crystal & symmetry & case & method & remark & mean outward shift of the defect site's first shell of neighbours [Å] & largest shift of a host atom [Å] \\
\hline
Al2Au2U & Cmme & neutral point defect Au(U), simulation box of 30 atoms & DFT-PBEsol & not the ground state & 0.010 & 0.185 \\
PbKP & P63mc & neutral point defect K(Pb), simulation box of 24 atoms & DFT-r2SCAN & - & 0.148 & 0.211 \\
ZnCo2Y2 & P4/mbm & neutral point defect Co(Y), simulation box of 30 atoms & DFT-PBEsol & - & -0.137 & 0.511 \\
ZnSe & R3m & neutral point defect V(Se) (site 2 of 4), simulation box of 32 atoms & DFT-r2SCAN & - & -0.251 & 0.683 \\